Simulation summary

| compound | space group | case | functional | remark | result |
|---|---|---|---|---|---|
| alpha-Al₂O₃ | No. 167 | complex formed by a C atom occupying an Al lattice site and the H interstitial, charge +2, atom: C with 3 O at 1.29 Å, part of the defect | HSE06 ΔSCF on r2SCAN geometries | such values missed their lab check | core-level C 1s binding-energy shift (relative to C on Al's site at charge +1) 0.37 eV |
| bare CoSi₂(111) slab whose topmost trilayer is Si–Co–Si | - | C atom (in C8H21N2Si; bonded to 3 C and N; C-C 1.52 to 1.53 Å, C-N 1.52 Å) of reacted SiH2(NHtBu)2 (split into C8H21N2Si (on Co and Si) and H (on Co and Si)), coverage = 0.91/nm2 | r2SCAN ΔSCF on r2SCAN+rVV10 geometries | not checked against measurements; other products may be lower | core-level C 1s binding-energy shift (relative to C bonded to N and 3 C in gaseous SiH2(NHtBu)2, after adding the adsorbate-free surface's work function) -0.03 eV; initial-state part of the C 1s shift (relative to C bonded to N and 3 C in gaseous SiH2(NHtBu)2, after adding the adsorbate-free surface's work function) 1.76 eV; final-state (screening) part of the C 1s shift (relative to C bonded to N and 3 C in gaseous SiH2(NHtBu)2, after adding the adsorbate-free surface's work function) -1.79 eV |
| bare Cu(111) | - | C atom (bonded to H, C and N; 3.0 Å above the adsorbate-free surface's top heavy atom) of intact adsorbed imidazole, coverage 1.14 per nm² | r2SCAN ΔSCF on r2SCAN+rVV10 geometries | not checked against measurements; the hole is probably overscreened in this small cell | core-level C 1s binding-energy shift (relative to C bonded to H, C and N in gaseous imidazole, 1.37 and 1.37 Å from its heavy neighbours, after adding the adsorbate-free surface's work function) -0.15 eV; final-state (screening) part of the C 1s shift (relative to C bonded to H, C and N in gaseous imidazole, 1.37 and 1.37 Å from its heavy neighbours, after adding the adsorbate-free surface's work function) -2.28 eV |
| bare, unpassivated (001) surface of the C54 polymorph of TiSi₂ | - | C atom (bonded to 3 H and C) of intact adsorbed EtOH, coverage = 0.64/nm2 | PBEsol ΔSCF on r2SCAN+rVV10 geometries | not checked against measurements; the thin slab distorts; the surface is metastable, as it has a lower form; the hole is probably overscreened in this small cell | core-level C 1s binding-energy shift (relative to C bonded to 3 H and C in gaseous EtOH, after adding the adsorbate-free surface's work function) -0.90 eV |
| H-covered Si(100)-p(2×1) with all dimers doubly occupied (one H per dimer Si) | - | C atom (in C5H5Ru; bonded to H, 2 C and Ru; one of 5 alike) of the adsorbed product of the step Si-H* + RuCp2 → Si-Ru(C5H5)* + CpH, coverage = 0.85/nm2 | HSE06 ΔSCF on r2SCAN+rVV10 geometries | not checked against measurements; the product may have lower forms; less sure, as electrons probably drifted into a level that the hole pulls down | core-level C 1s binding-energy shift (relative to C bonded to H, 2 C and Ru in gaseous RuCp2) -0.31 eV |
| monoclinic HfO₂(1̄11) hydroxylated to 2.3 bridged and 2.3 terminal OH groups/nm² | - | C atom (bonded to 3 H and C) of intact adsorbed butanal, coverage = 0.76/nm2 | PBEsol ΔSCF on r2SCAN+rVV10 geometries | not checked against measurements; a bond of the surface opens | core-level C 1s binding-energy shift (relative to C bonded to 3 H and C in gaseous butanal) -1.07 eV |
| Mo(110) (clean surface) | - | C atom (bonded to 3 H and N; one of 2 alike) of intact adsorbed SiMe3(NMe2), coverage = 0.89/nm2 | RPBE ΔSCF on r2SCAN+rVV10 geometries | not checked against measurements; at best metastable, as a reacted form is lower | core-level C 1s binding-energy shift (relative to C bonded to 3 H and N in gaseous SiMe3(NMe2), after adding the adsorbate-free surface's work function) -0.83 eV |
| bare Ir(111) | - | C atom (bonded to H and 2 O) of intact adsorbed HCOOH, coverage 0.98 per nm² | PBEsol ΔSCF on r2SCAN+rVV10 geometries | not checked against measurements | core-level C 1s binding-energy shift (relative to C bonded to H and 2 O in gaseous HCOOH, after adding the adsorbate-free surface's work function) -2.56 eV |
| buckled-dimer Si₀.₅Ge₀.₅(100)p(2×2) surface without adsorbates | - | C atom (in C2H6Al; bonded to 3 H and Al) of reacted AlMe3 (split into C2H6Al (on Ge and Si) and CH3 (on Si)), coverage = 0.82/nm2 | HSE06 ΔSCF on r2SCAN+rVV10 geometries | not checked against measurements; one random arrangement of the alloy; other products may be lower | core-level C 1s binding-energy shift (relative to C bonded to 3 H and Al in gaseous AlMe3) -0.71 eV |
| clean surface of InGaZnO₄ in the amorphous phase | - | C atom (bonded to 3 C and Ru; one of 2 alike) of intact adsorbed Ru(EtCp)2, coverage = 0.86/nm2 | r2SCAN ΔSCF on r2SCAN+rVV10 geometries | not checked against measurements; one small patch, and a learned potential made the glass; a bond of the surface opens | core-level C 1s binding-energy shift (relative to C bonded to 3 C and Ru in gaseous Ru(EtCp)2) 1.39 eV; initial-state part of the C 1s shift (relative to C bonded to 3 C and Ru in gaseous Ru(EtCp)2) 2.24 eV; final-state (screening) part of the C 1s shift (relative to C bonded to 3 C and Ru in gaseous Ru(EtCp)2) -0.85 eV |
| amorphous SiO₂ bearing 4.1 OH groups per square nanometer | - | C atom (in C3H9OSi; bonded to 3 H and Si; one of 2 alike) of the adsorbed product of the step O-H* + SiMe3(OMe) → O-SiMe2(OMe)* + CH4, coverage = 0.69/nm2 | r2SCAN ΔSCF on r2SCAN+rVV10 geometries | not checked against measurements; one small patch, and a learned potential made the glass; the surface is metastable, as it has a lower form; the product may have lower forms | core-level C 1s binding-energy shift (relative to C bonded to 3 H and Si in gaseous SiMe3(OMe)) 0.12 eV; initial-state part of the C 1s shift (relative to C bonded to 3 H and Si in gaseous SiMe3(OMe)) 0.70 eV; final-state (screening) part of the C 1s shift (relative to C bonded to 3 H and Si in gaseous SiMe3(OMe)) -0.58 eV |
| (0001)-oriented β-Si₃N₄ with surface concentrations of 6.0 × 10¹⁴ NH₂/cm² and 6.0 × 10¹⁴ NH/cm² | - | C atom (in C9H24HfN3; bonded to 3 H and C; one of 3 alike) of the adsorbed product of the step N-H* + Hf(NEtMe)4 → N-Hf(NEtMe)3* + HNEtMe, coverage = 0.67/nm2 | HSE06 ΔSCF on r2SCAN+rVV10 geometries | not checked against measurements; the product may have lower forms | core-level C 1s binding-energy shift (relative to C bonded to 3 H and C in gaseous Hf(NEtMe)4) -1.40 eV |
| bare Ru(0001) | - | C atom (bonded to H, 2 C and Ru; one of 5 alike) of intact adsorbed RuCpEt(CO)2, coverage 0.99 per nm² | r2SCAN ΔSCF on r2SCAN+rVV10 geometries | not checked against measurements; at best metastable, as a reacted form is lower | core-level C 1s binding-energy shift (relative to C bonded to H, 2 C and Ru in gaseous RuCpEt(CO)2, after adding the adsorbate-free surface's work function) -1.19 eV; initial-state part of the C 1s shift (relative to C bonded to H, 2 C and Ru in gaseous RuCpEt(CO)2, after adding the adsorbate-free surface's work function) 1.08 eV; final-state (screening) part of the C 1s shift (relative to C bonded to H, 2 C and Ru in gaseous RuCpEt(CO)2, after adding the adsorbate-free surface's work function) -2.27 eV |
| clean m-ZrO₂(1̄11) | - | C atom (bonded to 3 H and N; one of 2 alike) of intact adsorbed SiMe3(NMe2), coverage = 0.75/nm2 | r2SCAN ΔSCF on r2SCAN+rVV10 geometries | not checked against measurements | core-level C 1s binding-energy shift (relative to C bonded to 3 H and N in gaseous SiMe3(NMe2)) -0.48 eV; initial-state part of the C 1s shift (relative to C bonded to 3 H and N in gaseous SiMe3(NMe2)) 0.73 eV; final-state (screening) part of the C 1s shift (relative to C bonded to 3 H and N in gaseous SiMe3(NMe2)) -1.21 eV |
| pristine NiAl(110) | - | C atom (bonded to O and 2 C, and to Ni of the surface) of intact adsorbed acetone, coverage = 1.08/nm2 | r2SCAN ΔSCF on r2SCAN+rVV10 geometries | not checked against measurements | core-level C 1s binding-energy shift (relative to C bonded to O and 2 C in gaseous acetone, after adding the adsorbate-free surface's work function) -4.05 eV; initial-state part of the C 1s shift (relative to C bonded to O and 2 C in gaseous acetone, after adding the adsorbate-free surface's work function) 0.07 eV; final-state (screening) part of the C 1s shift (relative to C bonded to O and 2 C in gaseous acetone, after adding the adsorbate-free surface's work function) -4.12 eV |
| pristine TiN(100) | - | C atom (in C4H12NSi; bonded to 3 H and N; one of 2 alike) of the adsorbed product of the step SiMe2(NMe2)2 → SiMe2(NMe2)* + NMe2*, coverage = 0.86/nm2 | r2SCAN ΔSCF on r2SCAN+rVV10 geometries | not checked against measurements; the product may have lower forms; the hole is probably overscreened in this small cell | core-level C 1s binding-energy shift (relative to C bonded to 3 H and N in gaseous SiMe2(NMe2)2, after adding the adsorbate-free surface's work function) -1.80 eV; final-state (screening) part of the C 1s shift (relative to C bonded to 3 H and N in gaseous SiMe2(NMe2)2, after adding the adsorbate-free surface's work function) -1.95 eV |
| diamond (C) | - | complex formed by a substitutional Ge atom and a substitutional N atom, charge -1, atom: C with 3 C at 1.51 to 1.52 Å and 1 Ge at 1.84 Å, 1.8 Å from the defect | PBEsol ΔSCF on r2SCAN geometries | such values missed their lab check | core-level C 1s binding-energy shift (relative to the perfect crystal) -2.00 eV |
| beta-Ga₂O₃ | - | complex formed by a C atom occupying an O lattice site and a N atom occupying an O lattice site, charge +1, on the O site with 3 Ga at 1.84 to 1.94 Å, atom: C with 1 N at 1.30 Å and 2 Ga at 1.96 to 2.06 Å, part of the defect | r2SCAN ΔSCF | such values missed their lab check; less sure, as charge may have moved towards the hole | core-level C 1s binding-energy shift (relative to interstitial C at charge +4) -7.41 eV; final-state (screening) part of the C 1s shift (relative to interstitial C at charge +4) -0.89 eV |
| W(110) (clean surface) | - | C atom (bonded to 3 H and C) of intact adsorbed BuOH, coverage = 0.88/nm2 | RPBE ΔSCF on r2SCAN+rVV10 geometries | not checked against measurements; the hole is probably overscreened in this small cell | core-level C 1s binding-energy shift (relative to C bonded to 3 H and C in gaseous BuOH, after adding the adsorbate-free surface's work function) -0.89 eV |
| diamond-cubic Ge | - | complex formed by a substitutional C atom and a substitutional Sb atom, at the measured lattice, charge +1, atom: C with 3 Ge at 2.10 Å and 1 Sb at 2.27 Å, part of the defect | r2SCAN ΔSCF | such values missed their lab check; one k-point can split like atoms by about 0.3 eV | core-level C 1s binding-energy shift (relative to C on Ge's site at charge 0) 0.35 eV; initial-state part of the C 1s shift (relative to C on Ge's site at charge 0) 0.40 eV; final-state (screening) part of the C 1s shift (relative to C on Ge's site at charge 0) -0.05 eV |